First-principles data

- Nb$_{6}$Sn$_{5}$ (space group P6$_{3}$/mmc, No. 194): r2SCAN formation energy per atom -0.14 eV per atom
- NiTiF$_{6}$ (space group P$\bar{3}$1m, No. 162): r²SCAN+rVV10 formation energy per atom -3.07 eV per atom
- HoMnPS (space group P4/nmm, No. 129): r²SCAN+rVV10 formation energy per atom -1.42 eV per atom
- SrF$_{2}$ (space group P4/nmm, No. 129): r2SCAN formation energy per atom -4.16 eV per atom; vs measured: SrF2 (cubic, Fm-3m): formation enthalpy -1233 kJ/mol
- Fe$_{6}$Co$_{2}$Al (space group R$\bar{3}$, No. 148): r2SCAN formation energy per atom -0.15 eV per atom
- Ag$_{4}$NiTe$_{4}$ (space group Immm, No. 71): r²SCAN+rVV10 formation energy per atom -0.01 eV per atom
- Sr$_{2}$NiGa$_{5}$Si (space group Pmmm, No. 47): r2SCAN formation energy per atom -0.50 eV per atom
- Ni2WAl (space group Pm-3m): r2SCAN formation energy per atom -0.16 eV per atom